Simulation summary

vdW-DF3-opt2 predicts that Zr4InSiN2 (P-6m2, hexagonal) has a DOS within ~0.2 eV of EF of 0.416 states/eV per atom.

r2SCAN+D3(BJ)-ATM gives In3GaAl2N6 (P3m1, trigonal) (ε_biax = -2.4% in the (0001) plane) a strain energy per atom of 16.08 meV atom⁻¹ and a direction-averaged in-plane stress σip (positive for tension) of -8.547 GPa.

SevenNet-0 (machine-learned potential) gives SrAg2Se2 (I4/mmm) a volume of 23.9 Å3/atom.

DFT-r2SCAN gives sodium hafnate (C2/c, monoclinic) a calculated Eg^dir of 4.133 eV.